Calculated properties

AsMe3 adsorbed on bare Cu(111) (adsorbed as the whole molecule, 1.14 per square nanometre) was studied in r2SCAN+rVV10, where its q_ads (Bader, net) equals 0.22 e and its work function change upon adsorption equals -1.34 eV.
The reaction [CH2O3S]H* + RuO4 → [CH2O3S]ORuO2(OH)* at a full inhibitor layer of methanesulfonic acid (bound by MeSO3H + NH2* → CH3SO3* + NH3; 3.4 per nm²) on a-Si₃N₄ surface bearing 4.3 NH₂ groups and 4.3 NH groups per nm² (in-plane cell area 1.16 nm², pressure of the gas 10 Pa) was studied in transition-state theory on r2SCAN+rVV10 (remark: not checked against measurements; an unconfirmed saddle; its edge-sharing tetrahedra may be unusually reactive; one patch of a glass that a learned potential made; the slab has a lower form; with estimated vibrations), where its Arrhenius activation energy of the reaction from the adsorbed state at 250 °C equals 1.75 eV, its base-10 logarithm of the Arrhenius A factor for reaction from the adsorbed precursor state in s⁻¹ at 250 °C equals 11.4, its log10 of the rate constant from the adsorbed state in s⁻¹ at 250 °C equals -5.5, its lg(k_rev/s⁻¹), T = 250 °C equals -6.3 and its log10 of the reactive uptake coefficient at 250 °C equals -15.9.
The reaction Ru(dmbd)(CO)3 → Ru(CO)3* + dmbd* (Ru(dmbd)(CO)3 = tricarbonyl(2,3-dimethylbutadiene)ruthenium) at a full inhibitor layer of trimethoxy(propyl)silane (bound by Si(nPr)(OMe)3 → SiC5H13O2* + CH3O*; 1.7 per nm²), less one molecule per cell, on bare TiN(100) (1.78 nm² cell) was studied in r2SCAN+rVV10 (remark: an unconfirmed saddle), where its Bader charge on the reacting Ti atom in the transition state equals 1.85 e, its Bader charge on the reacting N atom in the transition state equals -1.75 e and its Bader charge on the reacting Ru atom in the transition state equals 0.61 e.
A Zn atom (bonded to 4 O; 3.88 Å from the defect) at an O vacancy (charge 0; the missing O was bonded to 4 In; nearest metals In at 1.7 Å, In at 1.9 Å, In at 2.4 Å, In at 2.7 Å and In at 3.6 Å) in amorphous In-Ga-Zn oxide (In:Ga:Zn = 2:1:1) was studied in LAK on r2SCAN geometries (remark: such values missed their lab check; a learned potential made the glass), where its ⁶⁷Zn quadrupolar coupling constant C_Q equals -15.0 MHz.
A surface Mo atom (bonded to 2 O and 10 Mo, and to Cl of the adsorbate; 1.1 Å below the adsorbate-free surface's top heavy atom) beside intact adsorbed AlMe2Cl on Mo(110), with half a layer of O in threefold hollows (2×1) (coverage 0.89 per nm²) was studied in r2SCAN on r2SCAN+rVV10 geometries (remark: at best metastable, as a reacted form is lower), where its ground-state Bader charge of Mo equals 0.63 e and its Bader charge of Mo with the core hole (hole charge included) equals 0.18 e.
Within HSE06 (partly with r2SCAN force constants) + T-matrix and Boltzmann transport, Be on C's site in 4H-SiC (P63mc) (4H polytype, quasi-cubic (k) C site, charge +4, Be relaxed off the site, like an interstitial beside a vacancy, no free-carrier scattering, 1e20 defects/cm³) (remark: the same calculation in r2SCAN missed its lab check on dopants that give free carriers; the defect's scattering is probably a little low; from a small supercell, whose images affect the defect strongly) is found to have an average rate of phonon scattering by defects at 2 THz of 0.27 ns⁻¹, an average rate of phonon scattering by defects at 3 THz of 2.0 ns⁻¹, an average rate of phonon scattering by defects at 4 THz of 41 ns⁻¹, an average rate of phonon scattering by defects at 6 THz of 210 ns⁻¹, an average rate of phonon scattering by defects at 8 THz of 130 ns⁻¹ and an average rate of phonon scattering by defects at 12 THz of 150 ns⁻¹.
Within r2SCAN, a Zn atom (bonded to 5 O; to 6 O without the defect; 2.28 Å from the defect) at interstitial H (charge -1; as a hydroxyl; nearest metals Zn at 2.2 Å, Zn at 2.3 Å, In at 2.5 Å, In at 2.6 Å and In at 2.7 Å) in InGaZnO₄ (amorphous, quench rate = 270 K/ps) (remark: such values missed their lab check; a learned potential made the glass; metals trap two of the electrons, and in HSE06 such forms are almost never as stable as charge +1; includes a lasting rearrangement of the glass) is found to have a ⁶⁷Zn quadrupolar coupling constant C_Q of -18.0 MHz and an electric-field-gradient (EFG) asymmetry η of 0.49.
Within r2SCAN, polar orthorhombic (Pca21) HfO2 ((011) film at 0% biaxial strain, single domain, axis 1 the long one and 3 along the polarization as counted from fluorite) (remark: not checked against measurements) is found to have an elastic stiffness C44 of 98 GPa, an elastic stiffness C55 of 94 GPa and an elastic stiffness C66 of 138 GPa.
Within r2SCAN+rVV10, a Ru atom (bonded to 10 C) of intact adsorbed Ru(EtCp)2 on (0001) face of ruthenium with 25% of its hcp hollows filled by oxygen in a 2×2 superstructure (adsorbate coverage of 0.99 per nm²) is found to have a d_min(Ru–C) of 2.16 Å, a distance from Ru to its farthest bonded C neighbor of 2.22 Å and a Δz above the uppermost heavy atom of the adsorbate-free surface of 3.1 Å.
Within transition-state theory on ωB97M-V//PBE0-D3(BJ), the gas-phase reaction ZnH(NEt2) → ZnH(NHEt) + C2H4 (remark: not checked against measurements) is found to have a log10(k∞/s⁻¹) at 200 °C of -16.6, a log10(k∞/s⁻¹) at 300 °C of -11.3 and a log10(k∞/s⁻¹) at 400 °C of -7.5.
Gd_Al in α-alumina (R-3c, rhombohedral) (direction-averaged, at a neutral defect density of 1e20 cm^-3) was studied in HSE06 (partly with r2SCAN force constants) + T-matrix and Boltzmann transport (remark: the same calculation in r2SCAN missed its lab check; may not be converged in the phonon mesh), where its lattice thermal conductivity κL at 300 K in the mass-only approximation for defect scattering equals 27.3 W/m-K and its lattice thermal conductivity κL at 300 K including only the force-constant perturbation of the defect equals 29.1 W/m-K.
Co on Be's site in wurtzite BeO (P63mc) was studied in r2SCAN (remark: this charge state isn't settled), where its Bader charge on Co for defect charge state q = +2 equals 1.69 e.
The (S_O + Ga_Si) complex in α-quartz silica (P3₂21, trigonal) (defect charge of -1) was studied in r2SCAN (remark: such values missed their lab check), where its initial-state ΔBE(O 1s) vs. defect-free crystal (single atom at r = 3.2 Å from defect center) equals -0.80 eV, its initial-state ΔBE(Si 2p) vs. defect-free crystal (single atom at r = 3.4 Å from defect center) equals -1.29 eV, its initial-state ΔBE(O 1s) vs. defect-free crystal (single atom at r = 3.5 Å from defect center) equals -0.77 eV, its initial-state ΔBE(O 1s) vs. defect-free crystal (single atom at r = 3.7 Å from defect center) equals -0.69 eV, its initial-state ΔBE(Si 2p) vs. defect-free crystal (single atom at r = 3.7 Å from defect center) equals -1.23 eV and its oxygen 1s initial-state core-level shift (CLS) in binding energy with respect to the pristine crystal, for the one atom with the lower value among 2 inequivalent types 3.8 Å from the center of the defect equals -0.87 eV.
an unsupported 6-cation-layer Hf₀.₅Zr₀.₅O₂ (001) slab cleaved from the monoclinic P21/c phase (Hf and Zr occupying alternate planes, 1×2 surface unit cell, adsorbate-free) was studied in r2SCAN+rVV10 (remark: not checked against measurements), where its specific surface energy (mean of both faces) equals 1.84 J m-2, its ΔE_tot w.r.t. the bulk P21/c phase equals 511.1 meV per cation, its energy of the parent bulk crystal relative to the bulk monoclinic (P21/c) phase equals 0.4 meV per cation and its absolute vacuum-level difference between the two surfaces equals 0.01 eV.
Co(CH₂CHCH)(CO)₃ adsorbed on CoAl(110) exposing both Al and Co atoms was studied in r2SCAN+rVV10//rev-vdW-DF2 (remark: the same calculation in rev-vdW-DF2 missed its lab check; the energy of spin polarization is rev-vdW-DF2's; the program warned about an electronic state; some starts fell apart, so it may be short-lived; the slab's lower magnetic state isn't used), where its formation energy (reference phases: Co(s), CH₄(g), H₂O(g), H₂(g)) equals 7.10 eV.
An In atom (bonded to 6 O; 2.73 Å from the defect) at interstitial H (charge +1; as a hydroxyl; nearest metals In at 2.6 Å, Zn at 2.7 Å, In at 2.7 Å, In at 2.7 Å and In at 2.8 Å) in amorphous In-Ga-Zn oxide (In:Ga:Zn = 2:1:2) was studied in r2SCAN (remark: not checked against measurements; a learned potential made the glass; without the cell's charged background, about 0.2 eV higher per unit of positive charge; with the core hole its sign may differ), where its initial-state In 1s core-level binding energy shift relative to the In average in the defect-free film equals -0.13 eV and its initial-state chemical shift of the In 1s XPS binding energy from the same atom's defect-free value equals 0.32 eV.